First-principles data

Within phonons at Γ and the response to a field (r²SCAN), skutterudite Sn3Ir2S3 (R-3) is found to have a static dielectric constant ε<sub>s</sub> (AMSET input) of 18.1 and an effective polar optical phonon energy ħω_po of 23 meV.
Within r²SCAN+U, GdCr<sub>3</sub>B<sub>4</sub>O<sub>12</sub> (R32) is found to have a site magnetic moment (max.) of 6.90 μB, a magnetisation μ<sub>0M</sub> of 0.95 T and an energy of the lowest non-ferromagnetic order relative to the ferromagnetic state of 2 meV per magnetic atom.